Relaxed structures from a DFT study of SiH4 adsorbed on Ni/Si-terminated NiSi(111) precovered with 6.9 Cl per nm²

They can include metastable forms and reference structures, such as a clean host or a free molecule. Learned potentials proposed many of the starting structures, and made any amorphous part.

A slab (Cl8H4Ni42Si49), relaxed in rev-vdW-DF2 with the first 51 atoms held:
103
Lattice="12.2077 0 0 -3.6401 9.4845 0 0 0 25" pbc="T T F"
Si 10.925 0.632 6
Si 5.643 3.794 6
Si 0.36 6.955 6
Ni 10.224 2.833 6.214
Ni 4.942 5.995 6.214
Ni -0.341 9.156 6.214
Si 5.426 0.475 6.349
Si 0.144 3.637 6.349
Si 7.069 6.798 6.349
Si 1.746 1.488 6.425
Si 8.671 4.65 6.425
Si 3.389 7.811 6.425
Ni 3.874 2.291 6.56
Ni -1.409 5.453 6.56
Ni 5.516 8.614 6.56
Si 8.455 1.331 6.774
Si 3.172 4.492 6.774
Si -2.11 7.654 6.774
Ni 6.365 2.25 7.511
Ni 1.083 5.412 7.511
Ni 8.008 8.573 7.511
Ni -0.119 1.743 7.78
Ni 6.806 4.905 7.78
Ni 1.523 8.066 7.78
Si 9.998 2.662 8.517
Si 4.716 5.824 8.517
Si -0.567 8.985 8.517
Ni 2.372 1.702 8.731
Ni 9.297 4.863 8.731
Ni 4.015 8.025 8.731
Si 6.102 0.357 8.942
Si 4.499 2.505 8.866
Si 0.82 3.518 8.942
Si -0.783 5.667 8.866
Si 7.745 6.68 8.942
Si 6.142 8.828 8.866
Ni 8.229 1.16 9.077
Ni 2.947 4.321 9.077
Ni -2.336 7.483 9.077
Si 0.603 0.2 9.291
Si 7.528 3.361 9.291
Si 2.246 6.522 9.291
Ni 10.721 1.119 10.028
Ni 5.438 4.28 10.028
Ni 0.156 7.441 10.028
Ni 4.236 0.612 10.296
Ni -1.046 3.773 10.296
Ni 5.879 6.934 10.296
Si 2.147 1.531 11.033
Si 9.072 4.692 11.033
Si 3.789 7.854 11.033
Ni 6.732 0.611 11.215
Ni 8.362 6.912 11.197
Ni 1.412 3.741 11.288
Si 8.867 1.395 11.424
Si 5.151 2.405 11.398
Si 3.562 4.554 11.413
Si -0.127 5.557 11.395
Si -1.706 7.692 11.41
Si 6.792 8.719 11.431
Ni -3.254 9.47 11.507
Ni 7.315 3.206 11.566
Ni 2.033 6.373 11.579
Si 6.61 5.405 11.764
Si 1.357 8.576 11.754
Si -0.349 2.204 11.859
Ni -0.82 9.424 12.699
Ni 3.299 2.635 12.841
Ni 9.704 3.107 12.801
Ni -2.005 5.804 12.822
Ni 4.409 6.274 12.779
Ni 4.94 8.954 12.846
Si 8.202 6.682 13.545
Si 6.583 0.352 13.555
Ni 5.74 2.512 13.57
Si 1.283 3.456 13.647
Ni 0.47 5.64 13.563
Ni 7.422 8.873 13.604
Si 0.9 0.279 13.773
Ni 6.418 5.073 13.911
Ni 1.177 8.214 13.906
Si 7.794 3.217 13.995
Si 2.525 6.321 14.016
Ni -0.521 1.978 14.136
Si -0.989 7.444 14.068
Si 9.51 1.098 14.173
Si 4.249 4.271 14.16
Si 4.198 0.984 14.255
Si -1.152 4.248 14.309
Si 5.854 7.333 14.281
H 11.404 1.846 15.752
Cl 7.483 4.291 15.896
Cl 2.262 7.421 15.909
Cl -1.59 7.68 16.073
Cl 8.85 1.161 16.198
Cl 3.861 4.346 16.235
Cl 3.959 1.02 16.319
Cl -1.464 4.494 16.357
Cl 5.707 7.363 16.352
H 1.29 2.962 16.672
H 0.927 0.53 16.876
Si 0.299 1.873 16.852
H -0.561 2.09 18.049

A slab (Cl8H4Ni42Si49), relaxed in rev-vdW-DF2 with the first 51 atoms held:
103
Lattice="12.2077 0 0 -3.6401 9.4845 0 0 0 25" pbc="T T F"
Si 10.925 0.632 6
Si 5.643 3.794 6
Si 0.36 6.955 6
Ni 10.224 2.833 6.214
Ni 4.942 5.995 6.214
Ni -0.341 9.156 6.214
Si 5.426 0.475 6.349
Si 0.144 3.637 6.349
Si 7.069 6.798 6.349
Si 1.746 1.488 6.425
Si 8.671 4.65 6.425
Si 3.389 7.811 6.425
Ni 3.874 2.291 6.56
Ni -1.409 5.453 6.56
Ni 5.516 8.614 6.56
Si 8.455 1.331 6.774
Si 3.172 4.492 6.774
Si -2.11 7.654 6.774
Ni 6.365 2.25 7.511
Ni 1.083 5.412 7.511
Ni 8.008 8.573 7.511
Ni -0.119 1.743 7.78
Ni 6.806 4.905 7.78
Ni 1.523 8.066 7.78
Si 9.998 2.662 8.517
Si 4.716 5.824 8.517
Si -0.567 8.985 8.517
Ni 2.372 1.702 8.731
Ni 9.297 4.863 8.731
Ni 4.015 8.025 8.731
Si 6.102 0.357 8.942
Si 4.499 2.505 8.866
Si 0.82 3.518 8.942
Si -0.783 5.667 8.866
Si 7.745 6.68 8.942
Si 6.142 8.828 8.866
Ni 8.229 1.16 9.077
Ni 2.947 4.321 9.077
Ni -2.336 7.483 9.077
Si 0.603 0.2 9.291
Si 7.528 3.361 9.291
Si 2.246 6.522 9.291
Ni 10.721 1.119 10.028
Ni 5.438 4.28 10.028
Ni 0.156 7.441 10.028
Ni 4.236 0.612 10.296
Ni -1.046 3.773 10.296
Ni 5.879 6.934 10.296
Si 2.147 1.531 11.033
Si 9.072 4.692 11.033
Si 3.789 7.854 11.033
Ni 6.732 0.611 11.214
Ni 8.363 6.912 11.197
Ni 1.413 3.742 11.286
Si 8.867 1.394 11.424
Si 5.151 2.405 11.398
Si 3.562 4.554 11.414
Si -0.127 5.558 11.395
Si -1.706 7.692 11.41
Si 6.793 8.719 11.43
Ni -3.253 9.47 11.507
Ni 7.315 3.205 11.565
Ni 2.033 6.374 11.58
Si 6.611 5.405 11.764
Si 1.357 8.576 11.754
Si -0.348 2.204 11.858
Ni -0.82 9.424 12.7
Ni 3.3 2.634 12.842
Ni 9.705 3.107 12.8
Ni -2.005 5.804 12.822
Ni 4.409 6.274 12.779
Ni 4.94 8.953 12.846
Si 8.203 6.681 13.545
Si 6.583 0.351 13.554
Ni 5.743 2.511 13.57
Si 1.283 3.455 13.644
Ni 0.471 5.639 13.562
Ni 7.424 8.872 13.603
Si 0.901 0.28 13.774
Ni 6.418 5.074 13.911
Ni 1.177 8.213 13.905
Si 7.796 3.221 13.994
Si 2.525 6.321 14.016
Ni -0.521 1.978 14.135
Si -0.988 7.443 14.069
Si 9.512 1.097 14.17
Si 4.251 4.27 14.16
Si 4.2 0.983 14.255
Si -1.153 4.248 14.309
Si 5.855 7.334 14.281
H 11.399 1.849 15.748
Cl 7.485 4.293 15.896
Cl 2.263 7.42 15.909
Cl -1.589 7.678 16.073
Cl 8.848 1.163 16.195
Cl 3.862 4.346 16.235
Cl 3.964 1.018 16.319
Cl -1.461 4.493 16.358
Cl 5.706 7.365 16.352
H 1.297 2.965 16.653
H 0.939 0.529 16.849
Si 0.31 1.872 16.836
H -0.545 2.084 18.037

A slab (Cl8H4Ni42Si49), relaxed in rev-vdW-DF2 with the first 51 atoms held:
103
Lattice="12.2077 0 0 -3.6401 9.4845 0 0 0 25" pbc="T T F"
Si 10.925 0.632 6
Si 5.643 3.794 6
Si 0.36 6.955 6
Ni 10.224 2.833 6.214
Ni 4.942 5.995 6.214
Ni -0.341 9.156 6.214
Si 5.426 0.475 6.349
Si 0.144 3.637 6.349
Si 7.069 6.798 6.349
Si 1.746 1.488 6.425
Si 8.671 4.65 6.425
Si 3.389 7.811 6.425
Ni 3.874 2.291 6.56
Ni -1.409 5.453 6.56
Ni 5.516 8.614 6.56
Si 8.455 1.331 6.774
Si 3.172 4.492 6.774
Si -2.11 7.654 6.774
Ni 6.365 2.25 7.511
Ni 1.083 5.412 7.511
Ni 8.008 8.573 7.511
Ni -0.119 1.743 7.78
Ni 6.806 4.905 7.78
Ni 1.523 8.066 7.78
Si 9.998 2.662 8.517
Si 4.716 5.824 8.517
Si -0.567 8.985 8.517
Ni 2.372 1.702 8.731
Ni 9.297 4.863 8.731
Ni 4.015 8.025 8.731
Si 6.102 0.357 8.942
Si 4.499 2.505 8.866
Si 0.82 3.518 8.942
Si -0.783 5.667 8.866
Si 7.745 6.68 8.942
Si 6.142 8.828 8.866
Ni 8.229 1.16 9.077
Ni 2.947 4.321 9.077
Ni -2.336 7.483 9.077
Si 0.603 0.2 9.291
Si 7.528 3.361 9.291
Si 2.246 6.522 9.291
Ni 10.721 1.119 10.028
Ni 5.438 4.28 10.028
Ni 0.156 7.441 10.028
Ni 4.236 0.612 10.296
Ni -1.046 3.773 10.296
Ni 5.879 6.934 10.296
Si 2.147 1.531 11.033
Si 9.072 4.692 11.033
Si 3.789 7.854 11.033
Ni 1.44 3.746 11.189
Ni 8.367 6.929 11.229
Ni 6.703 0.589 11.273
Si 8.849 1.391 11.416
Si 5.157 2.398 11.397
Si 3.574 4.529 11.418
Si -1.704 7.704 11.419
Si 6.796 8.729 11.4
Si -0.124 5.555 11.454
Ni 2.035 6.322 11.533
Ni 0.389 0.051 11.584
Ni 7.319 3.21 11.573
Si -0.317 2.249 11.765
Si 6.624 5.408 11.763
Si 1.313 8.535 11.779
Ni 4.444 6.255 12.724
Ni 3.285 2.628 12.833
Ni 9.698 3.108 12.781
Ni 4.942 8.952 12.832
Ni -0.871 9.436 12.751
Ni -1.989 5.789 12.863
Si 1.288 3.531 13.537
Si 6.555 0.248 13.637
Ni 5.769 2.466 13.557
Ni 0.497 5.719 13.637
Si 8.218 6.666 13.571
Ni 7.372 8.818 13.58
Ni -0.481 1.885 13.908
Ni 6.446 5.053 13.919
Si 2.546 6.607 13.859
Si 7.814 3.172 14.014
Ni 1.083 8.259 13.954
Si -2.763 9.457 13.998
Si 4.288 4.254 14.093
Si 9.547 1.099 14.156
Si -1.059 7.421 14.2
Si 4.184 1.017 14.268
Si -1.063 4.154 14.28
Si 5.811 7.305 14.272
Cl 0.663 1.127 15.859
Cl 7.538 4.267 15.911
Cl 3.683 4.388 16.106
Cl 9.103 1.165 16.216
Cl 4.046 0.998 16.339
Cl -1.236 4.155 16.345
Cl 5.479 7.328 16.316
Cl -1.506 7.495 16.266
H 2.1 7.631 16.745
H 1.151 5.727 17.921
Si 1.819 7.048 18.092
H 3.107 6.869 18.821
H 0.932 7.973 18.851

A slab (Cl8H4Ni42Si49), relaxed in rev-vdW-DF2 with the first 51 atoms held:
103
Lattice="12.2077 0 0 -3.6401 9.4845 0 0 0 25" pbc="T T F"
Si 10.925 0.632 6
Si 5.643 3.794 6
Si 0.36 6.955 6
Ni 10.224 2.833 6.214
Ni 4.942 5.995 6.214
Ni -0.341 9.156 6.214
Si 5.426 0.475 6.349
Si 0.144 3.637 6.349
Si 7.069 6.798 6.349
Si 1.746 1.488 6.425
Si 8.671 4.65 6.425
Si 3.389 7.811 6.425
Ni 3.874 2.291 6.56
Ni -1.409 5.453 6.56
Ni 5.516 8.614 6.56
Si 8.455 1.331 6.774
Si 3.172 4.492 6.774
Si -2.11 7.654 6.774
Ni 6.365 2.25 7.511
Ni 1.083 5.412 7.511
Ni 8.008 8.573 7.511
Ni -0.119 1.743 7.78
Ni 6.806 4.905 7.78
Ni 1.523 8.066 7.78
Si 9.998 2.662 8.517
Si 4.716 5.824 8.517
Si -0.567 8.985 8.517
Ni 2.372 1.702 8.731
Ni 9.297 4.863 8.731
Ni 4.015 8.025 8.731
Si 6.102 0.357 8.942
Si 4.499 2.505 8.866
Si 0.82 3.518 8.942
Si -0.783 5.667 8.866
Si 7.745 6.68 8.942
Si 6.142 8.828 8.866
Ni 8.229 1.16 9.077
Ni 2.947 4.321 9.077
Ni -2.336 7.483 9.077
Si 0.603 0.2 9.291
Si 7.528 3.361 9.291
Si 2.246 6.522 9.291
Ni 10.721 1.119 10.028
Ni 5.438 4.28 10.028
Ni 0.156 7.441 10.028
Ni 4.236 0.612 10.296
Ni -1.046 3.773 10.296
Ni 5.879 6.934 10.296
Si 2.147 1.531 11.033
Si 9.072 4.692 11.033
Si 3.789 7.854 11.033
Ni 6.716 0.602 11.237
Ni 1.439 3.762 11.233
Ni 8.368 6.916 11.219
Si 8.859 1.38 11.42
Si 5.155 2.405 11.395
Si 3.568 4.549 11.414
Si -0.134 5.562 11.403
Si -1.712 7.712 11.409
Si 6.81 8.718 11.414
Ni 0.387 0.055 11.589
Ni 7.319 3.22 11.612
Ni 2.027 6.37 11.58
Si -0.321 2.247 11.774
Si 6.605 5.407 11.769
Si 1.315 8.564 11.771
Ni 9.746 3.155 12.647
Ni 3.299 2.616 12.845
Ni -1.99 5.787 12.846
Ni 4.426 6.249 12.777
Ni 4.924 8.9 12.816
Ni -0.867 9.426 12.758
Si 6.561 0.277 13.58
Ni 5.755 2.461 13.558
Si 1.303 3.494 13.573
Ni 0.455 5.645 13.574
Si 8.244 6.704 13.573
Ni 7.352 8.843 13.61
Ni -0.498 1.868 13.932
Ni 6.52 4.994 13.921
Ni 1.143 8.17 13.918
Si 9.505 1.165 13.982
Si 2.531 6.282 14.005
Si -2.758 9.418 14.001
Si 7.865 2.945 14.062
Si 4.304 4.247 14.136
Si -1.048 7.411 14.175
Si 4.2 0.959 14.271
Si -1.092 4.123 14.259
Si 5.86 7.259 14.267
Cl 0.663 1.052 15.882
Cl 7.613 4.173 15.875
Cl 2.271 7.331 15.909
Cl 3.937 4.315 16.21
Cl -1.442 7.412 16.247
H 7.303 0.731 16.343
Cl 4.021 0.969 16.338
Cl -1.286 4.046 16.33
Cl 5.708 7.457 16.335
Si 7.688 0.928 17.775
H 9.137 1.277 17.833
H 6.875 2.035 18.351
H 3.795 9.148 18.522

A slab (Cl8Ni42Si48), relaxed in rev-vdW-DF2 with the first 51 atoms held:
98
Lattice="12.2077 0 0 -3.6401 9.4845 0 0 0 25" pbc="T T F"
Si 10.925 0.632 6
Si 5.643 3.794 6
Si 0.36 6.955 6
Ni 10.224 2.833 6.214
Ni 4.942 5.995 6.214
Ni -0.341 9.156 6.214
Si 5.426 0.475 6.349
Si 0.144 3.637 6.349
Si 7.069 6.798 6.349
Si 1.746 1.488 6.425
Si 8.671 4.65 6.425
Si 3.389 7.811 6.425
Ni 3.874 2.291 6.56
Ni -1.409 5.453 6.56
Ni 5.516 8.614 6.56
Si 8.455 1.331 6.774
Si 3.172 4.492 6.774
Si -2.11 7.654 6.774
Ni 6.365 2.25 7.511
Ni 1.083 5.412 7.511
Ni 8.008 8.573 7.511
Ni -0.119 1.743 7.78
Ni 6.806 4.905 7.78
Ni 1.523 8.066 7.78
Si 9.998 2.662 8.517
Si 4.716 5.824 8.517
Si -0.567 8.985 8.517
Ni 2.372 1.702 8.731
Ni 9.297 4.863 8.731
Ni 4.015 8.025 8.731
Si 6.102 0.357 8.942
Si 4.499 2.505 8.866
Si 0.82 3.518 8.942
Si -0.783 5.667 8.866
Si 7.745 6.68 8.942
Si 6.142 8.828 8.866
Ni 8.229 1.16 9.077
Ni 2.947 4.321 9.077
Ni -2.336 7.483 9.077
Si 0.603 0.2 9.291
Si 7.528 3.361 9.291
Si 2.246 6.522 9.291
Ni 10.721 1.119 10.028
Ni 5.438 4.28 10.028
Ni 0.156 7.441 10.028
Ni 4.236 0.612 10.296
Ni -1.046 3.773 10.296
Ni 5.879 6.934 10.296
Si 2.147 1.531 11.033
Si 9.072 4.692 11.033
Si 3.789 7.854 11.033
Ni 6.724 0.606 11.228
Ni 8.367 6.907 11.186
Ni 1.421 3.751 11.271
Si 8.86 1.378 11.418
Si 5.153 2.406 11.4
Si 3.566 4.553 11.417
Si -0.125 5.56 11.397
Si -1.708 7.69 11.419
Ni 0.395 0 11.538
Si 6.803 8.717 11.457
Ni 7.314 3.213 11.585
Ni 2.037 6.371 11.572
Si -0.329 2.212 11.777
Si 6.61 5.411 11.763
Si 1.34 8.569 11.764
Ni 9.695 3.111 12.748
Ni -0.842 9.416 12.726
Ni 3.3 2.629 12.831
Ni -1.996 5.788 12.833
Ni 4.415 6.27 12.784
Ni 4.936 8.949 12.864
Si 8.213 6.694 13.533
Si 6.573 0.34 13.57
Ni 5.731 2.493 13.58
Si 1.272 3.407 13.635
Ni 0.488 5.627 13.558
Ni 7.423 8.881 13.64
Si 0.905 0.288 13.872
Ni -0.561 1.936 13.949
Ni 6.446 5.046 13.905
Ni 1.16 8.216 13.92
Si 7.803 3.132 13.994
Si 2.532 6.343 14.014
Si -0.995 7.412 14.097
Si 9.506 1.096 14.203
Si 4.268 4.26 14.151
Si 4.165 0.984 14.273
Si -1.097 4.177 14.265
Si 5.864 7.316 14.281
Cl 7.598 4.289 15.852
Cl 2.257 7.435 15.912
Cl -1.606 7.538 16.107
Cl 3.819 4.334 16.208
Cl 3.818 1.01 16.315
Cl 9.048 1.167 16.264
Cl -1.216 4.129 16.337
Cl 5.699 7.318 16.346
